Simulation summary

PET-OMat-S (machine-learned potential) run on C40 TaSi2(11-20) slab, slab thickness = 8.7 Å finished: surface energy σ = 2.0 J m⁻²
DFT-r2SCAN run on wurtzite AlN(11-20) slab, slab thickness = 9.3 Å (remark: doubtful: it includes the strain energy of another functional's geometry) finished: surface energy σ = 2.5 J m⁻²